DFT results

Formula  Symmetry  System  observed  Theory  Remark  Result
MnBeSe<sub>2</sub>  I-42d  -  -  DFT (PBEsol)  not the ground state  V/N 20.4 Å3/atom
ordered Sn<sub>0.5</sub>Si<sub>0.5</sub>O<sub>2</sub>  F-43m  -  -  DFT (PBEsol)  -  theoretical band-gap energy 2.96 eV
Mo2CrPtN  P4/mmm  -  -  WC  -  density of states within about 0.2 eV of the Fermi energy 0.953 states/eV per atom; degree of spin polarisation around E<sub>F</sub> -2.88 %; max. atomic spin moment m<sub>s</sub> 0.671 Bohr magnetons
PAt<sub>3</sub>  R-3  (0001) biaxial strain, ε<sub>∥</sub> = +1.5%, ε<sub>⊥</sub> = 0  -  HSE06+D3(BJ)  -  theoretical band-gap energy 2.19 eV
MgGeZnSe<sub>3</sub>  P3m1  P = 1.5 GPa  -  LDA (VWN)  -  theoretical band-gap energy 0.00 eV
La<sub>2</sub>NBi  P4/nmm  -  -  optPBE-vdW  -  ΔH<sub>f</sub> -1.37 eV atom⁻¹
Ta<sub>2</sub>RuPt  Cmmm  ε_[001] = +1.6%, uniaxial  -  MACE-MPA-0 (machine-learned potential)  doubtful  E<sub>strain</sub> 1.839 meV per atom; uniaxial stress (tension positive) 2.314 GPa
UCuAs2  P4/nmm  +1% biaxial strain in the (001) plane  -  DFT (PBEsol)  doubtful: differences from other cells or methods may come from unequal k-meshes, smearings or other settings  max. atomic spin moment m<sub>s</sub> 1.828 Bohr magnetons
Co<sub>4</sub>Al<sub>3</sub>Ge  Pmmm  -  -  DFT-LDA  -  density of states within about 0.2 eV of the Fermi energy 0.856 states/eV per atom; max. atomic spin moment m<sub>s</sub> 0.000 Bohr magnetons
Ta2VO6  P42/mnm  -  -  r2SCAN+SOC  not the ground state  max. atomic spin moment m<sub>s</sub> 2.442 Bohr magnetons; largest absolute orbital contribution to an atom's magnetic moment 0.041 Bohr magnetons
AuIF<sub>6</sub>  R-3  -  -  DFT (PBEsol)  -  ρ<sub>calc</sub> 4.312 g/cc; minimum distance from Au to any other atom 2.367 Å
BaYMn4P4  P4/mmm  at 4.5 GPa  -  HSE06 hybrid DFT  doubtful: the cell isn't fully relaxed  V/N 18.3 Å3/atom
TiWNi<sub>2</sub>Si<sub>2</sub>  P2<sub>1</sub>/m  -  -  LAK  -  density of states within about 0.4 eV of the Fermi energy 0.576 states/eV per atom
TaPt<sub>5</sub>  C2/m  -  -  r2SCAN meta-GGA  -  incompressibility 273 GPa
CsRbAgBi  P2<sub>1</sub>/m  -  -  MS0  -  ΔH<sub>f</sub> -0.37 eV atom⁻¹
Ga<sub>4</sub>CO<sub>4</sub>  Cmc2<sub>1</sub>  -  -  r2SCAN meta-GGA  -  ΔH<sub>f</sub> -1.54 eV atom⁻¹
zirconium triselenide  P2<sub>1</sub>/m  +3% isotropic strain within the (001) plane  -  DFT-LDA  -  E<sub>strain</sub> 12.69 meV per atom; average in-plane normal stress (+ tensile, − compressive) 3.343 GPa
C<sub>4</sub>H<sub>5</sub>BrN<sub>2</sub>O  P-1  P = 2 GPa  -  rVV10  doubtful  conduction-band effective mass 2.75 m_0
Nb<sub>4</sub>Ti<sub>4</sub>Ru<sub>4</sub>Al<sub>3</sub>Ga  P-43m  -  -  PET-OMat-S (machine-learned potential)  -  VRH shear modulus G 58.61 GPa; Hill-averaged Young's modulus 157.4 GPa; elastic constant C<sub>11</sub> 215.7 GPa; elastic constant C<sub>12</sub> 142.1 GPa; elastic constant C<sub>44</sub> 80.05 GPa; Hill-averaged Poisson ratio 0.343
VPd<sub>3</sub>  P6<sub>3</sub>/mmc  +0.75% isotropic strain within the (0001) plane  -  DFT (PBEsol)  -  theoretical band-gap energy 0.00 eV
silicon(IV) selenide  Ibam  +1.5% strain along [100], no Poisson relaxation  unstrained SiSe2 (phase not stated): band gap 2.4 eV  r2SCAN+D3(BJ)  doubtful: it relaxed to a cell whose proportions differ from the given one's by over 8%  theoretical band-gap energy 2.10 eV
C<sub>6</sub>H<sub>12</sub>Se<sub>2</sub>  P-1  P = 2 GPa  -  r2SCAN+D3(BJ)  -  V/N 9.0 Å3/atom
YMn3Al9  C2/m  -  -  r2SCAN meta-GGA  -  V/N 14.9 Å3/atom
moly disulfide  R-3m  in the unit cell of NbS<sub>2</sub>  unstrained MoS2 (phase not stated): Young's modulus 270 GPa (ultrathin 2D layer)  r2SCAN+D3(BJ)  -  density of states within about 0.2 eV of the Fermi energy 0.428 states/eV per atom; Fermi-surface average of v<sub>F</sub> 3.206 10⁵ m/s; VRH shear modulus G 27.11 GPa; Hill-averaged Young's modulus 62.13 GPa; elastic constant C<sub>11</sub> 132.4 GPa; elastic constant C<sub>12</sub> 0.86 GPa
Pd2Pt2Cu  Cmcm  -  -  SevenNet-0 (machine-learned potential)  -  min. optical phonon freq. at Γ (imag. as negative) 58.47 cm^-1
HfTi3O8  Immm  -  -  mBEEF  -  theoretical direct gap E<sub>g</sub>,dir 2.573 eV
In<sub>2</sub>HfBr<sub>2</sub>I<sub>4</sub>  C2/m  (100) biaxial strain, ε<sub>∥</sub> = +3%, ε<sub>⊥</sub> = 0  -  HSE06 hybrid DFT  -  conduction-band effective mass 1.09 m_0
AuAgSi<sub>4</sub>P<sub>4</sub>  P2/c  -  -  DFT (PBEsol)  -  ΔH<sub>f</sub> 0.14 eV atom⁻¹
AlMo  I4<sub>1</sub>/amd  -  -  DFT (PBEsol)  -  density of states within about 0.4 eV of the Fermi energy 0.358 states/eV per atom; relative total energy (C2/m phase taken as zero) -55.03 meV per atom
SrHfSb<sub>2</sub>  R-3m  -  -  r2SCAN meta-GGA  -  ρ<sub>calc</sub> 7.032 g/cc; nearest-neighbor distance averaged over all atoms 3.034 Å; unit-cell edge length a 4.289 Å; lattice constant c 22.67 Å; avg. NN distance at the Hf site (6 neighbors) 2.946 Å
Ni<sub>2</sub>Ag<sub>3</sub>  I4/mmm  -  -  r2SCAN meta-GGA  -  density of states within about 0.2 eV of the Fermi energy 0.638 states/eV per atom; degree of spin polarisation around E<sub>F</sub> -57.14 %; VRH shear modulus G 33.25 GPa; Hill-averaged Young's modulus 91.76 GPa; max. atomic spin moment m<sub>s</sub> 0.666 Bohr magnetons; Hill-averaged Poisson ratio 0.380
ordered Ta<sub>0.75</sub>Nb<sub>0.25</sub>Mo  P4/mmm  -  -  mBEEF  -  density of states within about 0.2 eV of the Fermi energy 0.610 states/eV per atom